Calculations on cubic CuAuYMg [F-43m] with PBEsol yield an elastic stiffness c44 of 21.25 GPa, an isotropic Poisson ratio (VRH) of 0.388, a longitudinal wave velocity of the polycrystalline aggregate of 3.740 km s⁻¹, a polycrystalline shear wave velocity of 1.597 km s⁻¹ and a θD from elastic constants of 201.7 K.
With PBEsol, we obtain for tetragonal GaKPo2 [I4/mcm] an elastic stiffness c44 of 9.93 GPa, an isotropic Poisson ratio (VRH) of 0.259, a longitudinal wave velocity of the polycrystalline aggregate of 2.276 km s⁻¹, a polycrystalline shear wave velocity of 1.298 km s⁻¹ and a θD from elastic constants of 133.6 K.
With PET-OMat-S (machine-learned potential), we obtain for rhombohedral ZnMg3C4N8 [R-3m] an elastic stiffness c44 of 8.01 GPa, a maximum zone-centre phonon frequency ω_max of the modelled cell of 2105 cm^-1, an enthalpy of mixing ΔH_mix from the R-3m end members MgCN2 and ZnCN2 of -0.019 meV/atom and an isotropic Poisson ratio (VRH) of 0.357.
With PET-OMat-S (machine-learned potential), we obtain for La2PdNiSb2 [P-6m2] an elastic stiffness c44 of 34.76 GPa, an isotropic Poisson ratio (VRH) of 0.333, a longitudinal wave velocity of the polycrystalline aggregate of 3.895 km s⁻¹, a polycrystalline shear wave velocity of 1.947 km s⁻¹ and a θD from elastic constants of 223.1 K.